DD-RSH-CAM predicts that substitutional carbon on the aluminum site in In3AlAs4 (space group #215) (alloy with ordered site occupancies) has a distance from the C atom to its nearest neighbour, As (charge +1) of 2.08 Å and a displacement of the C atom from the lattice site (charge +1) of 0.03 Å.
hybrid DFT (HSE06) predicts that carbon at an interstitial site in zinc-blende aluminum arsenide has a distance from the C atom to its nearest neighbour, As (charge +1) of 1.80 Å, a distance from the C atom to its nearest neighbour, As (charge 0) of 1.85 Å, a distance from the C atom to its nearest neighbour, Al (charge -1) of 1.95 Å and a distance from the C atom to its nearest neighbour, Al (charge -2) of 1.91 Å.
hybrid DFT (HSE06) gives substitutional carbon on the boron site in cubic boron arsenide a distance from the C atom to its nearest neighbour, As (charge 0) of 2.05 Å and a displacement of the C atom from the lattice site (charge 0) of 0.00 Å.
hybrid DFT (HSE06) gives substitutional carbon on the gallium site in zinc-blende gallium(III) arsenide (space group #216) a distance from the C atom to its nearest neighbour, As (charge +1) of 2.12 Å, a displacement of the C atom from the lattice site (charge +1) of 0.04 Å, a distance from the C atom to its nearest neighbour, As (charge 0) of 2.13 Å and a displacement of the C atom from the lattice site (charge 0) of 0.02 Å.
DFT (r2SCAN) gives substitutional carbon on the gallium site in CuAu-ordered GaAlAs2 (alloy with ordered site occupancies) a distance from the C atom to its nearest neighbour, As (charge +1) of 2.10 Å, a displacement of the C atom from the lattice site (charge +1) of 0.01 Å, a distance from the C atom to its nearest neighbour, As (charge 0) of 2.13 Å, a displacement of the C atom from the lattice site (charge 0) of 0.01 Å, a distance from the C atom to its nearest neighbour, As (charge -1) of 2.02 Å and a displacement of the C atom from the lattice site (charge -1) of 1.19 Å.